DFT results

monolayer Ga₂SeTe₂ in the α-In₂Se₃ structure with atomic sequence Se–Ga–Te–Ga–Te from bottom to top, the polar form is the one with its fourfold metal below, in a form with one fourfold metal, as in the polar form, but sheared, on its own relaxed lattice
functional: PBEsol
remark: not checked against measurements; rough, as the gap is nearly or fully closed; the gap closes away from the polar form, so it's sensitive to the k-mesh
total energy referenced to the polar state: -2.91 meV per 5-atom cell

an α-In2Se3-type monolayer of Al2SSe2 (Se-Al-S-Al-Se from the bottom), in a form with both metals fourfold, on its own relaxed lattice
functional: r2SCAN+rVV10
remark: not checked against measurements
total energy referenced to the polar state: 195.65 meV per 5-atom cell